{"compound": "amorphous InGaZnO4 with 6.9 OH per nm²", "system": "O atom (in Cl2HOTi; bonded to H and Ti, and to Ga of the surface) of the adsorbed product of the step O-TiCl3* + H2O → O-TiCl2(OH)* + HCl (earlier: TiCl4 binds at O-H and loses Cl as HCl), coverage 0.86 per nm²", "method": "PBEsol ΔSCF on r2SCAN+rVV10 geometries", "remark": "its lab check passed, but had no case like this; one small patch, and a learned potential made the glass; the surface is metastable, as it has a lower form; the product may have lower forms", "O 1s binding energy (referenced to the vacuum level of the adsorbate-free surface, calibrated to one measured line) [eV]": 537.23, "ΔBE(O 1s) vs. the substrate peak [eV]": 2.58}
{"compound": "bare (010) β-Ga2O3", "system": "C atom (in C2H6N; bonded to 3 H and N; C-N 1.46 Å) of reacted SiH(NMe2)3 (split into C4H12N2Si (on Ga and O), H (on Ga) and C2H6N (on Ga)), surface coverage 0.73 nm⁻²", "method": "r2SCAN on r2SCAN+rVV10 geometries", "remark": "the surface is metastable, as it has a lower form; other products may be lower", "initial-state Bader charge of C (no core hole) [e]": 0.33, "C Bader charge (core-hole state, incl. hole charge) [e]": -0.78, "Bader electrons gained by the adsorbate upon core-hole creation (overestimates the charge transfer)": 0.22}